Simulation summary

With DFT-PBEsol, we obtain for a Mn substitutional on Fe (Mn_Fe) in FeCo3Ni (R3m, #160) (sublattice concentration 1/7) (remark: doubtful) a substitutional energy of -0.1 eV. With GAM, we obtain for a N substitutional on O (N_O) (2-fold site) in K2H6CoP2O8 (C2/m, #12) (sublattice concentration 1/16) (remark: doubtful: it includes the strain energy of another functional's geometry) a substitutional energy of 3.6 eV. Calculations on Cd substituting for Ca (12-fold site) in Ca3Pd9B2Sn (P-3m1) (1 in 6) with DFT-PBEsol yield a substitutional energy of 1.1 eV. Calculations on a Cl substitutional on Se (Cl_Se) in Al2TeSe4 (I4/m, #87) (sublattice concentration 1/16) with DFT (LDA) (remark: doubtful: it includes the strain energy of another functional's geometry) yield a substitutional energy of 0.0 eV. Calculations on a Sb substitutional on As (Sb_As) (next to 1 As and 3 Pd) in IrPd3As8 (R-3, #148) (sublattice concentration 1/16) with DFT-r2SCAN yield a substitutional energy of 0.2 eV. Calculations on a Sn substitutional on Al (Sn_Al) (site 1 of 3) in AgAl5 (P4/mmm, #123) (sublattice concentration 1/20) with DFT-HSE06 yield a substitutional energy of 0.8 eV. Calculations on a Nb substitutional on Al (Nb_Al) (6-fold site) in Pt2Al3 (P-3m1, #164) (sublattice concentration 1/18) with rev-vdW-DF2 (remark: doubtful: it includes the strain energy of another functional's geometry) yield a substitutional energy of 2.4 eV. With DFT-r2SCAN, we obtain for a Lu substitutional on Sr (Lu_Sr) in ordered Sr0.5Ca0.5N2 (C2, #5) (sublattice concentration 1/4) a substitutional energy of -0.4 eV.